Calculated properties

With DFT (r2SCAN), we obtain for CoB in I41/amd a phonon resistivity ρph perpendicular to c at room temperature of 41.04 μΩ·cm, a ρph(300 K) along c of 68.12 μΩ·cm, an electron-phonon coupling strength λ of 0.336 and an average distance an electron travels between collisions at room temperature of 2.962 nm. Experimentally, CoB (Pnma) has a resistivity of 76 μΩ cm (298 K).
Calculations on ZrCuAl in P-6m2 with DFT (PBEsol) yield a phonon resistivity ρph perpendicular to c at room temperature of 54.56 μΩ·cm, a ρph(300 K) along c of 80.91 μΩ·cm, an electron-phonon coupling strength λ of 0.568 and an average distance an electron travels between collisions at room temperature of 3.591 nm.
With DFT (r2SCAN), we obtain for PdZn3 in I4/mmm, #139 a phonon resistivity ρph perpendicular to c at room temperature of 7.825 μΩ·cm, a ρph(300 K) along c of 13.05 μΩ·cm, an electron-phonon coupling strength λ of 0.349 and an average distance an electron travels between collisions at room temperature of 13.51 nm.
With DFT (PBEsol), we obtain for MgIn2 in R32 a phonon resistivity ρph perpendicular to c at room temperature of 10.83 μΩ·cm, a ρph(300 K) along c of 10.49 μΩ·cm, an electron-phonon coupling strength λ of 0.784 and an average distance an electron travels between collisions at room temperature of 8.212 nm.
With DFT (PBEsol), we obtain for MoVN in P3m1 a phonon resistivity ρph perpendicular to c at room temperature of 21.37 μΩ·cm, a ρph(300 K) along c of 15.55 μΩ·cm, an electron-phonon coupling strength λ of 0.711 and an average distance an electron travels between collisions at room temperature of 3.545 nm.
Calculations on Ti4PdInC2 in P-6m2, #187 (lattice parameters set to Ti4CuInC2 values) with DFT (PBEsol) yield a phonon resistivity ρph perpendicular to c at room temperature of 40.23 μΩ·cm, a ρph(300 K) along c of 152.7 μΩ·cm, an electron-phonon coupling strength λ of 0.757 and an average distance an electron travels between collisions at room temperature of 3.655 nm.
Calculations on Sr2P in I4_1/amd, #141 with DFT (r2SCAN) (remark: doubtful) yield a phonon resistivity ρph perpendicular to c at room temperature of 351.6 μΩ·cm, a ρph(300 K) along c of 284.8 μΩ·cm, an electron-phonon coupling strength λ of 0.578 and an average distance an electron travels between collisions at room temperature of 1.672 nm.
Calculations on SrPt2SiAl in I-4m2, #119 (lattice parameters set to SrPt2GaAl values) with DFT (r2SCAN) yield a phonon resistivity ρph perpendicular to c at room temperature of 15.98 μΩ·cm, a ρph(300 K) along c of 71.25 μΩ·cm, an electron-phonon coupling strength λ of 0.585 and an average distance an electron travels between collisions at room temperature of 5.927 nm.
Calculations on ordered TaW0.5Mo0.5P2 in P3m1, #156 with DFT (r2SCAN) yield a phonon resistivity ρph perpendicular to c at room temperature of 41.47 μΩ·cm, a ρph(300 K) along c of 39.25 μΩ·cm, an electron-phonon coupling strength λ of 0.581 and an average distance an electron travels between collisions at room temperature of 4.037 nm.
Calculations on SrCa2Au in P4mm, #99 with DFT (r2SCAN) yield a phonon resistivity ρph perpendicular to c at room temperature of 18.79 μΩ·cm, a ρph(300 K) along c of 16.22 μΩ·cm, an electron-phonon coupling strength λ of 0.207 and an average distance an electron travels between collisions at room temperature of 12.07 nm.
Calculations on Nb2AuC in P6_3/mmc, #194 with DFT (r2SCAN) yield a phonon resistivity ρph perpendicular to c at room temperature of 20.15 μΩ·cm, a ρph(300 K) along c of 21.11 μΩ·cm, an electron-phonon coupling strength λ of 0.504 and an average distance an electron travels between collisions at room temperature of 5.567 nm.
With DFT (PBEsol), we obtain for Ag3B in P6_322, #182 (remark: doubtful) a phonon resistivity ρph perpendicular to c at room temperature of 91.77 μΩ·cm, a ρph(300 K) along c of 65.19 μΩ·cm, an electron-phonon coupling strength λ of 0.491 and an average distance an electron travels between collisions at room temperature of 11.36 nm.
With DFT (r2SCAN), we obtain for Zr3MoIn2C2 in P3m1, #156 a phonon resistivity ρph perpendicular to c at room temperature of 32.49 μΩ·cm, a ρph(300 K) along c of 187.6 μΩ·cm and an average distance an electron travels between collisions at room temperature of 9.500 nm.
Calculations on Pt2CuZn in P4/mmm, #123 with DFT (r2SCAN) yield a phonon resistivity ρph perpendicular to c at room temperature of 5.240 μΩ·cm, a ρph(300 K) along c of 4.146 μΩ·cm, an electron-phonon coupling strength λ of 0.195 and an average distance an electron travels between collisions at room temperature of 22.08 nm.
Calculations on PtCuAl2 in I-4m2, #119 with DFT (r2SCAN) yield a phonon resistivity ρph perpendicular to c at room temperature of 7.054 μΩ·cm, a ρph(300 K) along c of 14.06 μΩ·cm, an electron-phonon coupling strength λ of 0.251 and an average distance an electron travels between collisions at room temperature of 18.82 nm.
Calculations on Ti7TaC4 in R3m with DFT (r2SCAN) (remark: doubtful) yield a phonon resistivity ρph perpendicular to c at room temperature of 57.40 μΩ·cm, a ρph(300 K) along c of 66.29 μΩ·cm, an electron-phonon coupling strength λ of 0.520 and an average distance an electron travels between collisions at room temperature of 7.930 nm.
Calculations on SrPtP in P6_3/mmc, #194 with DFT (PBEsol) (remark: doubtful) yield a phonon resistivity ρph perpendicular to c at room temperature of 25.18 μΩ·cm, a ρph(300 K) along c of 428.8 μΩ·cm, an electron-phonon coupling strength λ of 0.682 and an average distance an electron travels between collisions at room temperature of 4.193 nm.
Calculations on hexagonal close-packed Ti with DFT (PBEsol) (remark: doubtful) yield a phonon resistivity ρph perpendicular to c at room temperature of 57.64 μΩ·cm, a ρph(300 K) along c of 53.59 μΩ·cm, an electron-phonon coupling strength λ of 0.726 and an average distance an electron travels between collisions at room temperature of 2.389 nm. Measurements on it find a resistivity of 45.4 μΩ cm (hexagonal, single crystal, in the basal plane, 298 K), a resistivity of 48 μΩ cm (hexagonal, single crystal, along c, 298 K) and an electron–phonon coupling constant of 0.38 (by McMillan's formula, from Tc and Debye temperature, mu* = 0.13).
Calculations on CaPd2Zn2 in I4/mmm with DFT (r2SCAN) yield a phonon resistivity ρph perpendicular to c at room temperature of 8.778 μΩ·cm, a ρph(300 K) along c of 18.46 μΩ·cm, an electron-phonon coupling strength λ of 0.263 and an average distance an electron travels between collisions at room temperature of 14.88 nm.
With DFT (r2SCAN), we obtain for T′-La2CuO4 a phonon resistivity ρph perpendicular to c at room temperature of 19.83 μΩ·cm, a ρph(300 K) along c of 55830 μΩ·cm, an electron-phonon coupling strength λ of 0.183 and an average distance an electron travels between collisions at room temperature of 13.65 nm.
Calculations on Ta3Mo5 in P-4m2, #115 with DFT (r2SCAN) yield a phonon resistivity ρph perpendicular to c at room temperature of 5.917 μΩ·cm, a ρph(300 K) along c of 5.768 μΩ·cm, an electron-phonon coupling strength λ of 0.290 and an average distance an electron travels between collisions at room temperature of 15.33 nm.
With DFT (r2SCAN), we obtain for ordered W0.625Mo0.375 in P-4m2, #115 a phonon resistivity ρph perpendicular to c at room temperature of 14.61 μΩ·cm, a ρph(300 K) along c of 15.32 μΩ·cm, an electron-phonon coupling strength λ of 0.278 and an average distance an electron travels between collisions at room temperature of 10.41 nm.
With DFT (PBEsol), we obtain for LuY2Cu in P4/mmm (on the lattice of LaY2Cu) a phonon resistivity ρph perpendicular to c at room temperature of 47.67 μΩ·cm, a ρph(300 K) along c of 140.8 μΩ·cm, an electron-phonon coupling strength λ of 0.550 and an average distance an electron travels between collisions at room temperature of 2.465 nm.
With DFT (PBEsol), we obtain for NbCu in P4/mmm, #123 (lattice parameters set to NbPt values) a phonon resistivity ρph perpendicular to c at room temperature of 15.32 μΩ·cm, a ρph(300 K) along c of 33.15 μΩ·cm, an electron-phonon coupling strength λ of 0.836 and an average distance an electron travels between collisions at room temperature of 3.490 nm.